Calculated properties

Sr<sub>2</sub>FeTaO<sub>6</sub> [C2/m] by r2SCAN+rVV10 => splitting between the lowest and next conduction bands at the conduction band minimum 0.04 eV, closest approach in energy of the top valence band to the next lower band around the VBM 0.00 eV, minimum eigenvalue of the hole effective-mass tensor 2.15 m_0, maximum eigenvalue of the hole effective-mass tensor 2.62 m_0, energy separation between the VBM and the opposite-spin valence band edge 0.00 eV, energy separation between the highest and second-highest valence bands at the VBM k-point 0.08 eV
zincblende BeSe by r2SCAN+rVV10 => splitting between the lowest and next conduction bands at the conduction band minimum 1.58 eV, closest approach in energy of the top valence band to the next lower band around the VBM 0.00 eV, minimum eigenvalue of the hole effective-mass tensor 0.55 m_0, maximum eigenvalue of the hole effective-mass tensor 0.55 m_0, energy separation between the VBM and the opposite-spin valence band edge 0.00 eV, energy separation between the highest and second-highest valence bands at the VBM k-point 0.00 eV
AgCu<sub>2</sub>AsS<sub>4</sub> [Pmn2<sub>1</sub>] by r2SCAN meta-GGA => splitting between the lowest and next conduction bands at the conduction band minimum 0.48 eV, closest approach in energy of the top valence band to the next lower band around the VBM 0.00 eV, minimum eigenvalue of the hole effective-mass tensor 0.96 m_0, maximum eigenvalue of the hole effective-mass tensor 1.49 m_0, energy separation between the VBM and the opposite-spin valence band edge 0.00 eV, energy separation between the highest and second-highest valence bands at the VBM k-point 0.01 eV
YZnAsO [P4/nmm] by r2SCAN+rVV10 => splitting between the lowest and next conduction bands at the conduction band minimum 0.02 eV, closest approach in energy of the top valence band to the next lower band around the VBM 0.00 eV, minimum eigenvalue of the hole effective-mass tensor 0.29 m_0, maximum eigenvalue of the hole effective-mass tensor 1.74 m_0, energy separation between the VBM and the opposite-spin valence band edge 0.00 eV, energy separation between the highest and second-highest valence bands at the VBM k-point 0.62 eV
ordered Cd<sub>0.8</sub>Zn<sub>0.2</sub>Te [R3m] by r2SCAN+rVV10 => splitting between the lowest and next conduction bands at the conduction band minimum 0.67 eV, closest approach in energy of the top valence band to the next lower band around the VBM 0.00 eV, minimum eigenvalue of the hole effective-mass tensor 0.49 m_0, maximum eigenvalue of the hole effective-mass tensor 1.67 m_0, energy separation between the VBM and the opposite-spin valence band edge 0.00 eV, energy separation between the highest and second-highest valence bands at the VBM k-point 0.00 eV
CdGa4Sb4Se [R3m] by r2SCAN+rVV10 => splitting between the lowest and next conduction bands at the conduction band minimum 0.26 eV, closest approach in energy of the top valence band to the next lower band around the VBM 0.00 eV, minimum eigenvalue of the hole effective-mass tensor 0.27 m_0, maximum eigenvalue of the hole effective-mass tensor 4.00 m_0, energy separation between the VBM and the opposite-spin valence band edge 0.00 eV, energy separation between the highest and second-highest valence bands at the VBM k-point 0.00 eV
Al<sub>2</sub>SiO<sub>5</sub> [Pnnm] by r2SCAN meta-GGA => splitting between the lowest and next conduction bands at the conduction band minimum 2.11 eV, closest approach in energy of the top valence band to the next lower band around the VBM 0.05 eV, minimum eigenvalue of the hole effective-mass tensor 2.43 m_0, maximum eigenvalue of the hole effective-mass tensor 11.85 m_0, energy separation between the VBM and the opposite-spin valence band edge 0.00 eV, energy separation between the highest and second-highest valence bands at the VBM k-point 0.17 eV
Bi(N<sub>3</sub>)<sub>3</sub> [P-1] by r2SCAN+rVV10 => splitting between the lowest and next conduction bands at the conduction band minimum 0.65 eV, closest approach in energy of the top valence band to the next lower band around the VBM 0.38 eV, minimum eigenvalue of the hole effective-mass tensor 0.74 m_0, maximum eigenvalue of the hole effective-mass tensor 3.26 m_0, energy separation between the VBM and the opposite-spin valence band edge 0.00 eV, energy separation between the highest and second-highest valence bands at the VBM k-point 0.50 eV
SrBe3O4 [P-62c] by r2SCAN+rVV10 => splitting between the lowest and next conduction bands at the conduction band minimum 0.68 eV, closest approach in energy of the top valence band to the next lower band around the VBM 0.00 eV, minimum eigenvalue of the hole effective-mass tensor 1.14 m_0, maximum eigenvalue of the hole effective-mass tensor 3.10 m_0, energy separation between the VBM and the opposite-spin valence band edge 0.00 eV, energy separation between the highest and second-highest valence bands at the VBM k-point 0.00 eV
La2MgSnO6 [P21/c] by r2SCAN meta-GGA => splitting between the lowest and next conduction bands at the conduction band minimum 0.60 eV, closest approach in energy of the top valence band to the next lower band around the VBM 0.08 eV, minimum eigenvalue of the hole effective-mass tensor 1.52 m_0, maximum eigenvalue of the hole effective-mass tensor 2.69 m_0, energy separation between the VBM and the opposite-spin valence band edge 0.00 eV, energy separation between the highest and second-highest valence bands at the VBM k-point 0.23 eV
Cs<sub>4</sub>TlBr<sub>6</sub> [P4/mnc] by r2SCAN+rVV10 => splitting between the lowest and next conduction bands at the conduction band minimum 0.16 eV, closest approach in energy of the top valence band to the next lower band around the VBM 0.00 eV, minimum eigenvalue of the hole effective-mass tensor 0.53 m_0, maximum eigenvalue of the hole effective-mass tensor 6.80 m_0, energy separation between the VBM and the opposite-spin valence band edge 0.00 eV, energy separation between the highest and second-highest valence bands at the VBM k-point 0.15 eV
Sr<sub>3</sub>SiO<sub>5</sub> [I4/mcm] by r2SCAN meta-GGA => splitting between the lowest and next conduction bands at the conduction band minimum 0.86 eV, closest approach in energy of the top valence band to the next lower band around the VBM 0.00 eV, minimum eigenvalue of the hole effective-mass tensor 1.31 m_0, maximum eigenvalue of the hole effective-mass tensor 14.88 m_0, energy separation between the VBM and the opposite-spin valence band edge 0.00 eV, energy separation between the highest and second-highest valence bands at the VBM k-point 0.12 eV
scheelite-type CaSeO<sub>4</sub> by r2SCAN meta-GGA => splitting between the lowest and next conduction bands at the conduction band minimum 1.71 eV, closest approach in energy of the top valence band to the next lower band around the VBM 0.00 eV, minimum eigenvalue of the hole effective-mass tensor 7.22 m_0, maximum eigenvalue of the hole effective-mass tensor 8.41 m_0, energy separation between the VBM and the opposite-spin valence band edge 0.00 eV, energy separation between the highest and second-highest valence bands at the VBM k-point 0.21 eV
Sr<sub>2</sub>DyRuO<sub>6</sub> [C2/m] by r2SCAN+rVV10 => splitting between the lowest and next conduction bands at the conduction band minimum 0.56 eV, closest approach in energy of the top valence band to the next lower band around the VBM 0.16 eV, minimum eigenvalue of the hole effective-mass tensor 2.49 m_0, maximum eigenvalue of the hole effective-mass tensor 5.73 m_0, energy separation between the VBM and the opposite-spin valence band edge 0.00 eV, energy separation between the highest and second-highest valence bands at the VBM k-point 0.29 eV
CuMgInTe3 [Cm] by r2SCAN+rVV10 => splitting between the lowest and next conduction bands at the conduction band minimum 1.70 eV, closest approach in energy of the top valence band to the next lower band around the VBM 0.04 eV, minimum eigenvalue of the hole effective-mass tensor 0.23 m_0, maximum eigenvalue of the hole effective-mass tensor 12.64 m_0, energy separation between the VBM and the opposite-spin valence band edge 0.00 eV, energy separation between the highest and second-highest valence bands at the VBM k-point 0.09 eV
Ca<sub>2</sub>SbH [P4/nmm] by r2SCAN+rVV10 => splitting between the lowest and next conduction bands at the conduction band minimum 0.00 eV, closest approach in energy of the top valence band to the next lower band around the VBM 0.27 eV, minimum eigenvalue of the hole effective-mass tensor 0.21 m_0, maximum eigenvalue of the hole effective-mass tensor 0.98 m_0, energy separation between the VBM and the opposite-spin valence band edge 0.00 eV, energy separation between the highest and second-highest valence bands at the VBM k-point 0.36 eV